Calculated properties

PBE predicts that Sc₂GaAlO₆ (scandium gallium aluminum oxide) (space group R3) has a cell volume per atom of 10.6 Å³/atom.
r²SCAN predicts that ZrTaSi2 (space group P21/m) has a density of states within about 0.2 eV of the Fermi energy of 0.425 states/eV per atom.
MACE-MPA-0 (machine-learned potential) predicts that Ga5AsSb4 (space group Imm2) (+0.75% uniaxial strain along [100]) has a strain-induced change in total energy of 0.337 meV/atom and a stress along the uniaxial loading direction (positive for tension) of 0.503 GPa.
r²SCAN gives CoOPtSe (space group R3m) ([11̄00] axis strained uniaxially by +2.25%) (remark: doubtful) a density of states within about 0.2 eV of the Fermi energy of 0.293 states/eV per atom.